{"formula": "Cd5Se3Te4Zn2", "sg": "No. 160", "case": "strained +1.12% in shear between [1-100] and [11-20]", "xc": "DFT (r2SCAN)", "strain energy per atom [meV/atom]": 0.234, "tangential stress [GPa]": 0.218}
{"formula": "Ba4Ca2SnGeTe8", "sg": "C2/m", "case": "+4.5% shear strain between [001] and [010]", "xc": "DFT (PBEsol)", "strain energy per atom [meV/atom]": 9.401, "tangential stress [GPa]": 1.881}